DFT results

interstitial H at the (011) twin boundary in monoclinic HfO2, charge state +1, one solute atom per 1.13 nm²
functional: DD-PBE0
remark: not checked against measurements; no finite-size charge correction; the two grains differ in potential
segregation energy of the most favorable segregation site, with respect to an interstitial site in bulk HfO<sub>2</sub> (negative for binding): -0.37 eV